First-principles data

amorphous Al2O3 film surface with an areal OH density of 7.2/nm², reaction O-H* + butanal → O-(butanal·H)*, at a gas pressure of 10 Pa, in a 1.11 nm² simulation cell by transition-state theory on ωB97M-V//r2SCAN+rVV10 (remark: r2SCAN+rVV10 missed its lab check on sticking probabilities; includes a surface proton's move; one patch of a glass that a learned potential made; other bonds change too; the product can fall back, so it assumes a further step that takes 1 s; the slab has a lower form; with estimated vibrations) → common logarithm of the net per-site reaction rate in s⁻¹ at 150 °C, competition from other reactions ignored -13.0, common logarithm of the net per-site reaction rate in s⁻¹ at 250 °C, competition from other reactions ignored -13.3, common logarithm of the net per-site reaction rate in s⁻¹ at 350 °C, competition from other reactions ignored -13.5, common logarithm of the net per-site reaction rate in s⁻¹ at 450 °C, competition from other reactions ignored -13.7
bare Mo(110), reaction C5H7N2* + H2 → IMe + H* at a full inhibitor layer of 1,3-dimethylimidazol-2-ylidene (bound by IMe → C5H7N2* + ½ H2; 2.6 per nm²), 1.54 nm² cell, gas at 10 Pa by transition-state theory on optB88-vdW//r2SCAN+rVV10 (remark: r2SCAN+rVV10 missed its lab check on layers' densities and losses; a lower path may exist; the loss may only thin the layer; the saddle may be that of another motion) → common logarithm of the net per-site reaction rate in s⁻¹ at 150 °C, competition from other reactions ignored -15.6, common logarithm of the net per-site reaction rate in s⁻¹ at 250 °C, competition from other reactions ignored -9.5, common logarithm of the net per-site reaction rate in s⁻¹ at 350 °C, competition from other reactions ignored -6.4, common logarithm of the net per-site reaction rate in s⁻¹ at 450 °C, competition from other reactions ignored -4.3
W (110), bare, reaction Ta(NMe2)5 → Ta(NMe2)4* + NMe2* (Ta(NMe2)5 = pentakis(dimethylamido)tantalum) at a full inhibitor layer of bis(dimethylamino)dimethylsilane (bound by SiMe2(NMe2)2 → SiC4H12N* + C2H6N*; 1.3 per nm²), at a gas pressure of 10 Pa, in a 1.48 nm² simulation cell by transition-state theory on optB88-vdW//r2SCAN+rVV10 (remark: not checked against measurements; a product has no bond to the surface, and might desorb; the inhibitors move aside, over an unknown barrier; with estimated vibrations) → common logarithm of the net per-site reaction rate in s⁻¹ at 150 °C, competition from other reactions ignored -34.4, common logarithm of the net per-site reaction rate in s⁻¹ at 250 °C, competition from other reactions ignored -29.0, common logarithm of the net per-site reaction rate in s⁻¹ at 350 °C, competition from other reactions ignored -25.3
amorphous Si3N4 surface with 4.3 NH2 nm⁻² and 4.3 NH nm⁻², reaction RuO4 → RuO4* (in which the surface's Si-N bond parts) at a full inhibitor layer of acetylacetone (enol) (bound by Hacac + NH2* → C5H7O2* + NH3; 3.4 per nm²), less one molecule per cell,, at a gas pressure of 10 Pa, in a 1.16 nm² simulation cell by transition-state theory on HSE06-D3(BJ)//r2SCAN+rVV10 (remark: not checked against measurements; from a constrained structure, not a true saddle; its edge-sharing tetrahedra may be unusually reactive; one patch of a glass that a learned potential made; other bonds change too; the final products' energy is unknown; the slab has a lower form; with estimated vibrations) → common logarithm of the net per-site reaction rate in s⁻¹ at 150 °C, competition from other reactions ignored -32.3, common logarithm of the net per-site reaction rate in s⁻¹ at 250 °C, competition from other reactions ignored -25.9, common logarithm of the net per-site reaction rate in s⁻¹ at 350 °C, competition from other reactions ignored -21.6
bare TiN(100) surface, reaction RuO4 → RuO4* (between the inhibitors) at a full inhibitor layer of acetylacetone (enol) (bound by Hacac → C5H7O2* + ½ H2; 3.4 per nm²), at a gas pressure of 10 Pa, in a 1.78 nm² simulation cell by transition-state theory on rev-vdW-DF2//r2SCAN+rVV10 (remark: not checked against measurements; each molecule is taken to wait as the bound ion; from a constrained structure, not a true saddle; its electronic state is in doubt; other bonds change too; the adsorbed precursor is ionized, so this holds only at about one per cell; the top may be a constrained point on the way into the layer; with estimated vibrations) → common logarithm of the net per-site reaction rate in s⁻¹ at 150 °C, competition from other reactions ignored -1.5, common logarithm of the net per-site reaction rate in s⁻¹ at 250 °C, competition from other reactions ignored 1.0, common logarithm of the net per-site reaction rate in s⁻¹ at 350 °C, competition from other reactions ignored 1.8
dehydrated surface of amorphous SiO2 bearing strained, exposed Si centers and 1.4 free OH groups per square nanometer, reaction MoOCl4 → MoOCl2* + Cl* + Cl* (in which further bonds part too, opening one of the surface's Si-O bonds), at a gas pressure of 10 Pa, in a 1.45 nm² simulation cell by transition-state theory on ωB97M-V//r2SCAN+rVV10 (remark: r2SCAN+rVV10 missed its lab check on sticking probabilities; a lower path may exist; one patch of a glass that a learned potential made; other bonds change too; the slab has a lower form; with estimated vibrations) → common logarithm of the net per-site reaction rate in s⁻¹ at 150 °C, competition from other reactions ignored 4.2, common logarithm of the net per-site reaction rate in s⁻¹ at 250 °C, competition from other reactions ignored 4.2, common logarithm of the net per-site reaction rate in s⁻¹ at 350 °C, competition from other reactions ignored 4.1, common logarithm of the net per-site reaction rate in s⁻¹ at 450 °C, competition from other reactions ignored 3.9
Cu2O(100) with 5.6 bridging OH/nm² (model of native copper oxide), reaction [C6H6N]* + Hf(NMe2)4 → NMe2* + [C6H6N]Hf(NMe2)3 (Hf(NMe2)4 = tetrakis(dimethylamido)hafnium) at a full inhibitor layer of aniline (bound by aniline + OH* → C6H6N* + H2O; 4.2 per nm²), at a gas pressure of 10 Pa, in a 1.43 nm² simulation cell by transition-state theory on HSE06-D3(BJ)//r2SCAN+rVV10 (remark: not checked against measurements; a surface atom is drawn up, over an unknown barrier; an inhibitor lifts off the surface, over an unknown barrier; from a constrained structure, not a true saddle; the final products' energy is unknown; with estimated vibrations) → common logarithm of the net per-site reaction rate in s⁻¹ at 150 °C, competition from other reactions ignored -50.7, common logarithm of the net per-site reaction rate in s⁻¹ at 250 °C, competition from other reactions ignored -42.1, common logarithm of the net per-site reaction rate in s⁻¹ at 350 °C, competition from other reactions ignored -36.2
bare Cu(111), reaction Zr(NMe2)4 → C8H23N4Zr* + H* (by C-H scission; Zr(NMe2)4 = tetrakis(dimethylamido)zirconium) at a full inhibitor layer of acetic acid (bound by AcOH → C2H3O2* + ½ H2; 6.7 per nm²), 1.48 nm² cell, gas at 10 Pa by transition-state theory on r2SCAN+rVV10 (remark: not checked against measurements; an unconfirmed saddle; assumes that the H is carried off; the inhibitors move aside, over an unknown barrier; with estimated vibrations) → common logarithm of the net per-site reaction rate in s⁻¹ at 150 °C, competition from other reactions ignored -8.5, common logarithm of the net per-site reaction rate in s⁻¹ at 250 °C, competition from other reactions ignored -7.7, common logarithm of the net per-site reaction rate in s⁻¹ at 350 °C, competition from other reactions ignored -7.2
Ru (0001), bare, reaction HfCp(NMe2)3 → C11H22HfN3* + H* (by C-H scission; HfCp(NMe2)3 = (cyclopentadienyl)tris(dimethylamido)hafnium) at a full inhibitor layer of butanoic acid (bound by nPrCOOH → C4H7O2* + ½ H2; 6.3 per nm²), less one molecule per cell,, at a gas pressure of 10 Pa, in a 1.57 nm² simulation cell by transition-state theory on rev-vdW-DF2//r2SCAN+rVV10 (remark: not checked against measurements; from a constrained structure, not a true saddle; the final products' energy is unknown; with estimated vibrations) → common logarithm of the net per-site reaction rate in s⁻¹ at 150 °C, competition from other reactions ignored -64.5, common logarithm of the net per-site reaction rate in s⁻¹ at 250 °C, competition from other reactions ignored -53.5, common logarithm of the net per-site reaction rate in s⁻¹ at 350 °C, competition from other reactions ignored -46.0
amorphous HfO2 film surface with an areal OH density of 6.7/nm², reaction Hacac → acac* + H* (by O-H scission; Hacac = acetylacetone (enol)), at a gas pressure of 10 Pa, in a 1.19 nm² simulation cell by transition-state theory on rev-vdW-DF2//r2SCAN+rVV10 (remark: this method missed its lab check on sticking probabilities; one patch of a glass that a learned potential made; the product can fall back, so it assumes a further step that takes 1 s; with estimated vibrations) → common logarithm of the net per-site reaction rate in s⁻¹ at 150 °C, competition from other reactions ignored -2.7, common logarithm of the net per-site reaction rate in s⁻¹ at 250 °C, competition from other reactions ignored -4.9, common logarithm of the net per-site reaction rate in s⁻¹ at 350 °C, competition from other reactions ignored -6.4, common logarithm of the net per-site reaction rate in s⁻¹ at 450 °C, competition from other reactions ignored -7.4
hydroxylated monoclinic ZrO2(-111) with 4.5 bridging OH nm⁻², reaction butanal → butanal* (bound by its C and its O), at a gas pressure of 10 Pa, in a 1.33 nm² simulation cell by transition-state theory on rev-vdW-DF2//r2SCAN+rVV10 (remark: this method missed its lab check on sticking probabilities; includes a rearrangement of the surface; the product can fall back, so it assumes a further step that takes 1 s; with estimated vibrations) → common logarithm of the net per-site reaction rate in s⁻¹ at 150 °C, competition from other reactions ignored -4.2, common logarithm of the net per-site reaction rate in s⁻¹ at 250 °C, competition from other reactions ignored -6.2, common logarithm of the net per-site reaction rate in s⁻¹ at 350 °C, competition from other reactions ignored -7.6, common logarithm of the net per-site reaction rate in s⁻¹ at 450 °C, competition from other reactions ignored -8.5
Mo native oxide, modeled as a-MoO3 with 4.1 OH/nm², reaction MoCl5 → MoCl4* + Cl* at a full inhibitor layer of 3-hexyne (bound by hexyne + H* → C6H11*; 2.7 per nm²), at a gas pressure of 10 Pa, in a 1.46 nm² simulation cell by transition-state theory on HSE06-D3(BJ)//r2SCAN+rVV10 (remark: not checked against measurements; a product has no bond to the surface, and might desorb; a surface atom is drawn up, over an unknown barrier; an unconfirmed saddle; its electronic state is in doubt; may be too low, as electrons probably enter the slab's coarsely sampled conduction band; one patch of a glass that a learned potential made; the product can fall back, so it assumes a further step that takes 1 s; with estimated vibrations) → common logarithm of the net per-site reaction rate in s⁻¹ at 250 °C, competition from other reactions ignored -0.9, common logarithm of the net per-site reaction rate in s⁻¹ at 400 °C, competition from other reactions ignored -3.9, common logarithm of the net per-site reaction rate in s⁻¹ at 550 °C, competition from other reactions ignored -5.8